[DFT (r2SCAN)] Bi₂O₂Sr₅ (Ima2): net spin moment = 0.00 μB per atom
[r²SCAN+rVV10] Pt2SeS (P-4m2): net spin moment = 0.00 μB per atom
[DFT (r2SCAN)] Tb2Ti2O5S2 (I4/mmm) (remark: 4f moments left out): net spin moment = 0.00 μB per atom
[hybrid DFT (HSE06)] O₁₂Te₃W (P-1): net spin moment = 0.00 μB per atom
[r²SCAN+rVV10] AgCd₂GaS₄ (I-42m): net spin moment = 0.00 μB per atom
[DFT (r2SCAN)] Pd₁₃Sn₂ (P-1): net spin moment = 0.00 μB per atom
[r²SCAN+rVV10] naldrettite (Pd₂Sb): net spin moment = 0.00 μB per atom
[DFT (r2SCAN)] Nb₃O₆Ti (R-3): net spin moment = 0.00 μB per atom
[DFT (r2SCAN)] GaGeMn₆ (P-6m2): net spin moment = 0.72 μB per atom
[DFT (r2SCAN)] AsHg₃O₅ (P2₁/c): net spin moment = 0.00 μB per atom
[r²SCAN+U] Fe₃₂O₃₅ (P1): net spin moment = 0.00 μB per atom
[r²SCAN0] B₁₆CaO₄₈Sr₇Zr₈ (R-3): net spin moment = 0.00 μB per atom
[r²SCAN+rVV10] F₇NbOSe (Pnma): net spin moment = 0.00 μB per atom
[r²SCAN+rVV10] Y6Bi5Te (C2/m): net spin moment = 0.00 μB per atom
[r²SCAN+rVV10] Hf₂Sb₃Te (Cm): net spin moment = 0.00 μB per atom
[DFT (r2SCAN)] AsO₄Tm (I4₁/amd) (remark: 4f moments left out): net spin moment = 0.00 μB per atom